Computed values

Compound & Symmetry & Method & Bulk elastic modulus [GPa] \\
\hline
ordered Mg$_{0.4}$Zn$_{0.6}$S$_{0.2}$Te$_{0.8}$ & R3m, No. 160 & PET-OMAD-S+D3(BJ) (machine-learned potential) & 49 \\
Al$_2$SiSe & I$\bar{4}$2d, No. 122 & LDA & 66 \\